| Formula | Symmetry | Case | Theory | Remark | Surface energy σ [J/m²] |
|---|---|---|---|---|---|
| (311)-oriented Zn$_3$Ni$_2$Si surface | #227 | non-spin-polarized | r²SCAN | - | 1.60 |
| Mo3Si4 | I4/mmm | (105) surface | r²SCAN | perhaps lowered by a distortion | 1.69 |
| Fe6Al2B | Fm-3m | (211) surface | r²SCAN | - | 2.07 |
| (110)-oriented GaBaSi$_5$O$_2$N$_7$ surface | #1 | - | r²SCAN | may be polar | 2.04 |
| (010)-oriented Sn$_2$K$_2$S$_5$ surface | #15 | - | r²SCAN+rVV10 | - | 0.32 |
| (30$\bar{3}$1)-oriented Ho$_3$LiGeS$_7$ surface | #173 | - | r²SCAN | - | 0.76 |
| 1T-GeS2 | P-3m1 | (0001) surface | r²SCAN+rVV10 | - | 0.15 |
| (101)-oriented CrGeSbO$_6$ surface | #102 | - | r²SCAN+U | may be polar | 1.75 |
| (111)-oriented BiIn$_2$Pt$_9$ surface | #123 | - | r²SCAN | - | 1.50 |
| (201)-oriented ZnBaPF surface | #129 | - | r²SCAN | - | 0.66 |
| (311)-oriented Ru$_2$Mo surface | #63 | - | r²SCAN | - | 2.81 |
| FeAl (iron monoaluminide) | #123 | (101) slab | r²SCAN | - | 1.65 |
| (112)-oriented Pd$_2$SrAs$_2$ surface | #139 | - | r²SCAN | - | 0.69 |
| Co3Ga2Ge2 | Immm | (011) surface | r²SCAN | - | 1.31 |
| MnPtAl | P63/mmc | (10-12) surface | r²SCAN | - | 1.55 |
| Ta2Al4C5 | R-3m | (0001) surface | r²SCAN | - | 1.14 |
| (001)-oriented Ga$_5$Mn$_2$Ti surface | #139 | - | r²SCAN | - | 1.39 |
| (112)-oriented TiLi$_2$TeO$_6$ surface | #34 | - | r²SCAN | - | 1.11 |
| SrO (strontium monoxide) | #221 | (310) slab | r²SCAN | perhaps lowered by a distortion | 0.69 |
| samarium platinum silicide SmPt2Si2 | P4/nmm | (111) facet | r²SCAN | - | 1.46 |
| (10$\bar{1}$0)-oriented MgLiH$_3$ surface | #161 | - | r²SCAN | - | 0.67 |
| (100)-oriented zincblende cadmium(II) telluride surface | - | - | r²SCAN+rVV10 | - | 0.44 |
| (010)-oriented CdMg$_2$Se$_3$ surface | #9 | - | r²SCAN | - | 0.46 |
| NaTa3N5 | Cmcm | (110) surface | r²SCAN | - | 1.18 |
| (11$\bar{2}$2)-oriented ZnKSb surface | #187 | - | r²SCAN | - | 0.40 |
| (103)-oriented Ni$_3$Ca$_5$ surface | #140 | non-spin-polarized | r²SCAN | - | 0.72 |
| (001)-oriented BaLiN surface | #131 | - | r²SCAN | - | 0.58 |
| (110)-oriented NbCu$_3$O$_4$ surface | #121 | - | r²SCAN | - | 0.23 |
| (110)-oriented Pd$_2$Ti$_3$ surface | #123 | - | r²SCAN | - | 1.84 |
| ScFe3B2 | P6/mmm | (10-10) surface | r²SCAN | - | 2.29 |
| (10$\bar{1}$1)-oriented NiAs-type scandium monotelluride surface | #194 | - | r²SCAN | - | 0.79 |
| (210)-oriented In$_3$Au$_5$Rb$_2$ surface | #12 | - | r²SCAN | - | 0.45 |